DFT results

Within r2SCAN, ScOs3B4 (Cmcm) is found to have an elastic constant C11 of 563 GPa, an elastic constant C12 of 181 GPa, an elastic constant C13 of 145 GPa, an elastic constant C22 of 574 GPa, an elastic constant C23 of 197 GPa and an elastic constant C33 of 587 GPa.